Q: What does r2SCAN+SOC give for LuIrAl [P-62m] (-1.2% equibiaxial strain in (0001))?
A: The volume is 18 A^3/atom.